A neutral V_K center (6-fold site) in K3NaP2O6F2 [#164] (28-atom cell) was studied in r2SCANh (remark: doubtful), where its net spin moment of the cell equals 1 μB.